First-principles data

According to HSE06, GeO (P2_1/c, #14) has a theoretical minimum direct band gap of 2.26 eV and a theoretical Eg^SOC of 2.26 eV.
According to r2SCAN, Hf2Ta2HgSi (F222) has a cell volume per atom of 18.7 Å^3/atom.